Computed values

[r2SCAN meta-GGA] orthorhombic CuPS (Pnma): shear modulus of elasticity = 44 GPa, elastic modulus = 113 GPa
[r2SCAN meta-GGA] Ca5Sn2 (Cccm), (131) surface: ionization energy = 2.2 eV
[r2SCAN meta-GGA] tetragonal LiNd2Si2 (P4/mbm), (2 1 1) surface plane: WF = 3.2 eV
[r2SCAN meta-GGA] rhombohedral YFe2Al (R-3m): magnetic moment per atom = 0.0 μ_B/atom